DFT results

Crystal; Symmetry; Theory; Remark; CBM effective mass [m0]
K4SSe; C2/m; LDA; -; 0.25
K3La3S3TeSe2; Cm; LDA; doubtful; 0.56